DFT results

formula & system & functional & remark & built-in voltage V$_{bi}$ (top minus bottom electron barrier, D = 0) [V] \\
\hline
short-circuited Pt(001)/PbTiO$_3$(001)/Pt(001) capacitor with a tetragonal P4mm film & 17 cation planes thick, ending in PbO, fcc Pt strained to fit the film, abrupt single-domain model, with La in place of all the outermost cations at its top interface & TASK on r2SCAN+rVV10 geometries & not checked against measurements; carriers spilled into the film in r2SCAN+rVV10, so barriers and fields reflect a pinned band edge, not the interface; a band edge is near the Fermi level in r2SCAN+rVV10, so carriers may spill into the film; such voltages were far off in lab checks, mostly with the wrong sign & -0.66 \\